Computed values

When Mg₃Cr₄(PO₄)₆ (P1̄) is calculated with r²SCAN+U, the hole eff. mass (a direction) is 2.5 mₑ. We ran r²SCAN on Pd₄Ga (Fdd2) and found that its ħω_p is 3.90 eV, its Fermi-surface rms average of vF is 4.32 ×10⁵ m/s, its interconnect figure of merit ρλ is 15.2 ×10⁻¹⁶ Ω m², its ωp,min is 3.77 eV, its max. plasma freq. is 4.03 eV and its ρ0λ along the best axis is 14.5 ×10⁻¹⁶ Ω m². When Y₃AgSiS₇ (P6₃) is calculated with r²SCAN, the electron DOS mass mde is 1.6 mₑ, the conduction band effective density of states Nc at room temperature is 5.1e+19 per cm³, the energy of the next conduction band above the lowest one is 0.46 eV, the valence-band hole effective mass is 1.2 mₑ, the valence band DOS mass is 1.9 mₑ and the effective density of states for holes at room temperature is 6.7e+19 per cm³. When MnV(PO4)2(OH)2 (P-1) is calculated with r²SCAN+U, the me* at 18° from the (010) plane normal is 0.98 mₑ, the me* at 5° from a is 1.7 mₑ and the electron effective mass at 14° from [011̄] is 5.2 mₑ.